Computed values

When Sc4Zr2Cu8Be12Zn3 in I4/mmm, #139 is calculated with r²SCAN, the bulk modulus is 121 GPa.
We ran r²SCAN on a neutral N vacancy in Ti18Mo6N23 in Pmmm (N-rich) and found that its defect formation energy is 1.05 eV.
We ran HSE on Cd2ZnTe2Se in Cmc21, #36 and found that its calculated band gap is 1.75 eV.
When GeSb8Te in Cm, #8 is calculated with r²SCAN+D4, the volume is 30.2 Å³ per atom.